α-cristobalite SiO2(101) with 4.9 single silanols per nm², reaction O-SiHCl2* + N2O → O-SiCl2(OH)* + N2 (oxidant's insertion; following O-H* + SiHCl3 → O-SiHCl2* + HCl; the grafted Si is bonded to one O of the surface), 1.63 nm² cell by HSE06-D3(BJ)//r2SCAN+rVV10 → vacuum-referenced LUMO level of the slab after the step and desorption of any gaseous product -1.16 eV
Si(111), with one H on each top Si atom, etch step (*Si)GeH2(OH) + H(g) → *Si• + GeH3(OH)(g) (H• breaking the last Ge-Si back bond, from the Ge side), 1.15 nm² cell by HSE06-D3(BJ)//r2SCAN+rVV10 (remark: its k-points omit Γ, so the gap may be too wide) → E<sub>LUMO</sub> − E<sub>vac</sub> of the slab (after the step, any gaseous product desorbed) -3.79 eV
(110) surface of GaP, otherwise clean, reaction H* + H* → H2(g) (recombinative desorption) at two top atoms that face each other across a trough (Ga-H and P-H), simulation box cross-sectional area: 1.25 nm2 by HSE06-D3(BJ)//r2SCAN+rVV10 (remark: its k-points omit Γ, so the gap may be too wide) → vacuum-referenced LUMO level of the slab after the step and desorption of any gaseous product -3.70 eV
(10-10) surface of β-Si<sub>3</sub>N<sub>4</sub> terminated by NH<sub>2</sub> (4.5 nm⁻²) and NH (4.5 nm⁻²), etch step (*N)2SiF2 + HF(g) + HF(g) → (*N)SiF3 + *NH + HF(g) (HF breaking the Si-N back bond, with a second HF as the proton's relay; once the site has reacted with 1 HF), simulation box with 1.32 nm² in-plane area by HSE06-D3(BJ)//r2SCAN+rVV10 → E<sub>LUMO</sub> − E<sub>vac</sub> of the slab (after the step, any gaseous product desorbed) -1.01 eV